| formula | symmetry | case | method | result |
|---|---|---|---|---|
| hexagonal Ba<sub>5</sub>Al<sub>5</sub>Sn | P-6m2 | neutral missing Sn atom, Sn-rich | DFT (r2SCAN) | E<sub>f</sub> (unrelaxed) 2.50 eV |
| ZrRuSb | F-43m | neutral Sb vacancy, Sb-rich | DFT (r2SCAN) | E<sub>f</sub> (unrelaxed) 4.61 eV; ΔM<sub>tot</sub> 0.0 μB |